First-principles data

formula	system	functional	remark	result
gaseous W(O)H	name: hydridooxotungsten	ωB97X-D3(BJ)	-	distance between the tungsten and oxygen atoms 1.681 Å; distance between the tungsten and hydrogen atoms 1.762 Å; angle H-W-O 122 °
gaseous W(OH)2⁻	quartet, anion of: dihydroxotungsten	ωB97X-D3(BJ)	-	centre-to-ligand W–O distance 1.977 Å; angle between two W–O bonds 174 °
gaseous WOCl4(NHMe2)	-	PBE0-D3(BJ)	-	r(W-O) between the central atom and the ligand 1.672 Å; min. d(W-Cl) (central atom–ligand) 2.296 Å; longest center-to-ligand W-Cl distance 2.315 Å; r(W-N) between the central atom and the ligand 2.492 Å; IAO atomic charge at the W centre 1.54 e; QTAIM atomic charge q(W) at the central atom 2.72 e
gaseous W(OMe)2⁻	quartet, anion of: dimethoxotungsten	ωB97X-D3(BJ)	the ion is at best metastable	centre-to-ligand W–O distance 1.963 Å; angle between two W–O bonds 174 °
gaseous W(O)H⁻	triplet, anion of: hydridooxotungsten	ωB97X-D3(BJ)	-	distance between the tungsten and oxygen atoms 1.707 Å; distance between the tungsten and hydrogen atoms 1.793 Å; angle H-W-O 123 °
gas-phase reaction WF6 + SiF(OH)(OSiH3)2 → W(OSiF(OSiH3)2)F5 + HF	second reactant: a molecular model of a silanol beside a fluoride; surface modeled: silica	ωB97X-D3(BJ)	-	r(W–O) for the bond formed in the first product 1.83 Å; MBO(W–O) for the new bond in the first product 1.23; Hirshfeld stockholder charge on the first product's tungsten atom 0.98 e; newly formed H–F bond distance in product 2 0.93 Å; Mayer bond order of the new H-F bond in the second product 0.97
gaseous WOBr3	name: tribromooxotungsten	ωB97X-D3(BJ)	-	distance between the tungsten and oxygen atoms 1.670 Å; shortest center-to-ligand W-Br distance 2.391 Å; longest centre–ligand distance r_max(W–Br) 2.397 Å; smallest angle subtended at tungsten by two bonded bromine atoms 98 °; largest ∠Br–W–Br 112 °; smallest Br–W–O valence angle 108 °
gas-phase reaction WCl5 + Si(OCH3)(OSiH3)3 → W(CH3O)Cl4 + SiCl(OSiH3)3	second reactant: a molecular model of a methoxy group; surface modeled: silica	ωB97X-D3(BJ)	-	r(W–O) for the bond formed in the first product 1.79 Å; MBO(W–O) for the new bond in the first product 1.30; Hirshfeld stockholder charge on the first product's tungsten atom 0.58 e; newly formed Si–Cl bond distance in product 2 2.06 Å; Mayer bond order of the new Si-Cl bond in the second product 1.12; q_Hirshfeld(Si) at the reaction site in the second product 0.57 e